Calculated properties

[PET-OMAD-S (machine-learned potential)] BaPd2Al3 (P6/mmm): shear modulus (Hill average) = 41.01 GPa, Young's modulus (Hill average) = 106.1 GPa, elastic constant C11 = 128.3 GPa, elastic constant C12 = 41.83 GPa, elastic constant C13 = 73.08 GPa, elastic constant C33 = 154.2 GPa
[MACE-MPA-0 (machine-learned potential)] SrAgO2 (P4/mmm): shear modulus (Hill average) = 40.77 GPa, Young's modulus (Hill average) = 104.9 GPa, elastic constant C11 = 214.2 GPa, elastic constant C12 = 78.99 GPa, elastic constant C13 = 20.58 GPa, elastic constant C33 = 120.7 GPa
[DFT (PBEsol)] GaAlNP (P3m1): shear modulus (Hill average) = 51.11 GPa, Young's modulus (Hill average) = 132.7 GPa, elastic constant C11 = 163.8 GPa, elastic constant C12 = 80.20 GPa, elastic constant C13 = 62.37 GPa, elastic constant C33 = 261.7 GPa
[PET-OMAD-S (machine-learned potential)] Ir2CuAl (P4/mmm): shear modulus (Hill average) = 100.1 GPa, Young's modulus (Hill average) = 262.4 GPa, elastic constant C11 = 396.2 GPa, elastic constant C12 = 105.5 GPa, elastic constant C13 = 192.3 GPa, elastic constant C33 = 312.6 GPa
[MACE-MPA-0 (machine-learned potential)] Ta4AuC2S (P-6m2) (remark: doubtful: it relaxed to a cell whose proportions differ from the given one's by over 8%): shear modulus (Hill average) = 67.00 GPa, Young's modulus (Hill average) = 179.7 GPa, elastic constant C11 = 314.0 GPa, elastic constant C12 = 106.2 GPa, elastic constant C13 = 145.3 GPa, elastic constant C33 = 277.8 GPa
[MACE-MPA-0 (machine-learned potential)] Hf3TiPd2 (P4mm): shear modulus (Hill average) = 51.02 GPa, Young's modulus (Hill average) = 136.6 GPa, elastic constant C11 = 207.2 GPa, elastic constant C12 = 85.11 GPa, elastic constant C13 = 126.3 GPa, elastic constant C33 = 180.5 GPa
[PET-OMat-S (machine-learned potential)] Ga2BP3 (I-4m2): shear modulus (Hill average) = 63.56 GPa, Young's modulus (Hill average) = 157.0 GPa, elastic constant C11 = 190.7 GPa, elastic constant C12 = 35.58 GPa, elastic constant C13 = 65.34 GPa, elastic constant C33 = 175.0 GPa
[DFT-LDA] Li3SbS3Te (R3m): shear modulus (Hill average) = 4.19 GPa, Young's modulus (Hill average) = 10.84 GPa, elastic constant C11 = 15.82 GPa, elastic constant C12 = 5.33 GPa, elastic constant C13 = 6.85 GPa
[SevenNet-l3i5 (machine-learned potential)] KCuC2 (P4/mmm): shear modulus (Hill average) = 12.48 GPa, Young's modulus (Hill average) = 33.12 GPa, elastic constant C11 = 25.13 GPa, elastic constant C12 = 17.07 GPa, elastic constant C13 = 5.72 GPa, elastic constant C33 = 284.2 GPa
[PET-OMAD-S (machine-learned potential)] Pb5S4Se (I4/mmm): shear modulus (Hill average) = 24.45 GPa, Young's modulus (Hill average) = 63.51 GPa, elastic constant C11 = 85.16 GPa, elastic constant C12 = 61.07 GPa, elastic constant C13 = 11.67 GPa, elastic constant C33 = 134.1 GPa
[PET-MAD-S 1.6 (machine-learned potential)] NaInS (Cmcm): shear modulus (Hill average) = 18.65 GPa, Young's modulus (Hill average) = 46.71 GPa, Poisson's ratio (Hill average) = 0.253, longitudinal speed of sound in a polycrystal = 3.877 km/s, transverse speed of sound in a polycrystal = 2.231 km/s, elastic Debye temperature = 251.9 K
[GFN1-xTB (tight binding)] Ga5N4P (Imm2): shear modulus (Hill average) = 47.08 GPa, Young's modulus (Hill average) = 119.2 GPa, Poisson's ratio (Hill average) = 0.266, Vickers hardness (empirical estimate) = 7.109 GPa, longitudinal speed of sound in a polycrystal = 5.480 km/s, transverse speed of sound in a polycrystal = 3.096 km/s
[MACE-MPA-0 (machine-learned potential)] MoNi3 (Pmmm): shear modulus (Hill average) = 85.31 GPa, Young's modulus (Hill average) = 225.3 GPa, energy relative to the I4/mmm structure = 69.51 meV/atom, Poisson's ratio (Hill average) = 0.320, longitudinal speed of sound in a polycrystal = 5.875 km/s, transverse speed of sound in a polycrystal = 3.021 km/s
[DFT (PBEsol)] AgHfPd (P4/nmm): shear modulus (Hill average) = 47.06 GPa, Young's modulus (Hill average) = 127.0 GPa, elastic constant C11 = 165.3 GPa, elastic constant C12 = 138.9 GPa, elastic constant C13 = 117.9 GPa, elastic constant C33 = 179.1 GPa
[DFT (PBEsol)] CsRbCa2Sb2 (P4mm): shear modulus (Hill average) = 9.33 GPa, Young's modulus (Hill average) = 24.02 GPa, elastic constant C11 = 38.06 GPa, elastic constant C12 = 5.58 GPa, elastic constant C13 = 13.14 GPa
[SevenNet-0 (machine-learned potential)] Cs3Br2I (P-3m1): shear modulus (Hill average) = 2.65 GPa, Young's modulus (Hill average) = 7.37 GPa, elastic constant C11 = 14.94 GPa, elastic constant C12 = 7.66 GPa, elastic constant C13 = 10.83 GPa, elastic constant C33 = 12.27 GPa
[PET-OMAD-S (machine-learned potential)] Sr4AgAu3P2Sb2 (Imm2): shear modulus (Hill average) = 33.60 GPa, Young's modulus (Hill average) = 84.51 GPa, highest zone-centre vibration of the computed cell = 244.8 cm⁻¹, energy of mixing from Sr2Ag2PSb and Sr2Au2PSb in the P-6m2 structure = 2.130 meV/atom, Poisson's ratio (Hill average) = 0.258, longitudinal speed of sound in a polycrystal = 3.708 km/s
[DFT-LDA] half-Heusler LiAlGe: shear modulus (Hill average) = 53.92 GPa, Young's modulus (Hill average) = 126.6 GPa, elastic constant C11 = 126.3 GPa, elastic constant C12 = 33.79 GPa, elastic constant C44 = 59.75 GPa, Poisson's ratio (Hill average) = 0.174
[DFT (PBEsol)] CsK3Au2Sb2 (Pm): shear modulus (Hill average) = 7.40 GPa, Young's modulus (Hill average) = 19.51 GPa, Poisson's ratio (Hill average) = 0.318, longitudinal speed of sound in a polycrystal = 2.289 km/s, transverse speed of sound in a polycrystal = 1.183 km/s
[PET-OMAD-S (machine-learned potential)] RuPdAlGa (Pmmm): shear modulus (Hill average) = 86.08 GPa, Young's modulus (Hill average) = 223.4 GPa, Poisson's ratio (Hill average) = 0.298, longitudinal speed of sound in a polycrystal = 5.656 km/s, transverse speed of sound in a polycrystal = 3.036 km/s, elastic Debye temperature = 423.7 K
[SevenNet-0+D3(BJ) (machine-learned potential)] Ca4PBiCl2 (P2/m): shear modulus (Hill average) = 17.07 GPa, Young's modulus (Hill average) = 44.88 GPa, highest zone-centre vibration of the computed cell = 291.3 cm⁻¹, Poisson's ratio (Hill average) = 0.315, longitudinal speed of sound in a polycrystal = 4.196 km/s, transverse speed of sound in a polycrystal = 2.183 km/s
[PET-MAD-S 1.6 (machine-learned potential)] ScCuPtSn (F-43m): shear modulus (Hill average) = 34.59 GPa, Young's modulus (Hill average) = 94.42 GPa, Poisson's ratio (Hill average) = 0.365
[PET-OMat-S (machine-learned potential)] PbCuAgGeS3Se (P1): shear modulus (Hill average) = 12.60 GPa, Young's modulus (Hill average) = 31.09 GPa, Poisson's ratio (Hill average) = 0.234, longitudinal speed of sound in a polycrystal = 2.563 km/s, transverse speed of sound in a polycrystal = 1.510 km/s, elastic Debye temperature = 173.8 K
[PET-OMAD-S (machine-learned potential)] antifluorite Li2S: shear modulus (Hill average) = 31.25 GPa, Young's modulus (Hill average) = 73.42 GPa, elastic constant C11 = 78.80 GPa, elastic constant C12 = 17.05 GPa, elastic constant C44 = 31.50 GPa, Poisson's ratio (Hill average) = 0.175
[PET-MAD-S 1.6 (machine-learned potential)] BVO4 (I41/amd): shear modulus (Hill average) = 157.9 GPa, Young's modulus (Hill average) = 393.5 GPa, elastic constant C11 = 450.6 GPa, elastic constant C12 = 75.18 GPa, elastic constant C13 = 186.4 GPa, elastic constant C33 = 589.2 GPa
[SevenNet-l3i5 (machine-learned potential)] W2TaSi2C5 (P3m1): shear modulus (Hill average) = 55.62 GPa, Young's modulus (Hill average) = 155.4 GPa, elastic constant C11 = 327.0 GPa, elastic constant C12 = 185.7 GPa, elastic constant C13 = 199.1 GPa, elastic constant C33 = 476.8 GPa
[PET-MAD-S 1.6 (machine-learned potential)] Zr3MoCN3 (Amm2): shear modulus (Hill average) = 133.6 GPa, Young's modulus (Hill average) = 335.0 GPa, Poisson's ratio (Hill average) = 0.254, longitudinal speed of sound in a polycrystal = 7.381 km/s, transverse speed of sound in a polycrystal = 4.238 km/s, elastic Debye temperature = 615.2 K
[PET-OMat-S (machine-learned potential)] V7Al (Cmmm): shear modulus (Hill average) = 34.98 GPa, Young's modulus (Hill average) = 97.80 GPa, Poisson's ratio (Hill average) = 0.398, longitudinal speed of sound in a polycrystal = 5.951 km/s, transverse speed of sound in a polycrystal = 2.450 km/s, elastic Debye temperature = 345.3 K
[DFT (PBEsol)] SrInF5 (P-1): shear modulus (Hill average) = 26.97 GPa, Young's modulus (Hill average) = 68.38 GPa, Poisson's ratio (Hill average) = 0.268, longitudinal speed of sound in a polycrystal = 4.357 km/s, transverse speed of sound in a polycrystal = 2.454 km/s
[PET-OMat-S (machine-learned potential)] Sc3Co6ZnIn2 (C2/m): shear modulus (Hill average) = 55.99 GPa, Young's modulus (Hill average) = 146.9 GPa, Poisson's ratio (Hill average) = 0.312, longitudinal speed of sound in a polycrystal = 5.226 km/s, transverse speed of sound in a polycrystal = 2.731 km/s, elastic Debye temperature = 373.5 K
[HSE06 hybrid DFT] AlB3PNAs2 (Cm): shear modulus (Hill average) = 111.5 GPa, Young's modulus (Hill average) = 267.6 GPa, highest zone-centre vibration of the computed cell = 783.9 cm⁻¹, Poisson's ratio (Hill average) = 0.200, Vickers hardness (empirical estimate) = 16.83 GPa, longitudinal speed of sound in a polycrystal = 8.443 km/s
[SevenNet-0 (machine-learned potential)] Au2CuSn (R3m): shear modulus (Hill average) = 4.65 GPa, Young's modulus (Hill average) = 13.72 GPa, elastic constant C11 = 108.6 GPa, elastic constant C12 = 95.01 GPa, elastic constant C13 = 80.08 GPa, elastic constant C33 = 90.53 GPa